Computed values

[DFT (LDA)] tetragonal HfC (hafnium carbide) (I4/mmm), under +0.5% of biaxial strain in the (001) plane (remark: doubtful): N(E) within ~0.4 eV of E_F = 0.142 states/eV per atom
[optB88-vdW] monoclinic HfSi₈TaTi₂ (Pm), titanium-site lead (Pb_Ti) (site 2 of 2), 1 in 4: N(E) within ~0.4 eV of E_F = 0.342 states/eV per atom
[PW91] LuGa3 (Pm-3m), Ta substituting for Lu, 25% Ta (remark: doubtful: the k-mesh, or the interpolation on it, may be too coarse): N(E) within ~0.4 eV of E_F = 0.335 states/eV per atom
[optB88-vdW] hexagonal MoN (molybdenum mononitride) (P6₃/mmc), neutral oxygen interstitial (Oᵢ), under -0.8% of biaxial strain in the (0001) plane, 32-atom cell: N(E) within ~0.4 eV of E_F = 0.402 states/eV per atom
[SCAN] AlB2-type yttrium diboride, yttrium-site hafnium (Hf_Y), 1 in 8: N(E) within ~0.4 eV of E_F = 0.272 states/eV per atom
[WC] monoclinic ordered NiAl₁.₅In₁.₅ (P2/m): N(E) within ~0.4 eV of E_F = 0.402 states/eV per atom
[optB88-vdW] trigonal Pt₃S₂Se₄ (P3m1), neutral sulfur monovacancy (V_S) (site 1 of 2), 36-atom cell: N(E) within ~0.4 eV of E_F = 0.257 states/eV per atom
[DFT (LDA)] orthorhombic ordered In₀.₂₅Al₀.₁₂₅Ga₀.₆₂₅ (Fmmm): N(E) within ~0.4 eV of E_F = 0.414 states/eV per atom
[DFT-PBE] orthorhombic Ge₂PbSi (Pmm2): N(E) within ~0.4 eV of E_F = 0.101 states/eV per atom
[DFT-PBE] orthorhombic HgMn₂Sn (Pmmm): N(E) within ~0.4 eV of E_F = 0.659 states/eV per atom, largest local spin magnetic moment μ_spin = 3.516 Bohr magnetons
[DFT-PBEsol] tetragonal lanthanum dicarbide, neutral lanthanum monovacancy (V_La), 24-atom cell: N(E) within ~0.4 eV of E_F = 0.260 states/eV per atom
[DFT-r2SCAN] monoclinic Al₁₀Co₃PtRh (Pm), neutral aluminum monovacancy (V_Al) (site 6 of 10), 30-atom cell: N(E) within ~0.4 eV of E_F = 0.369 states/eV per atom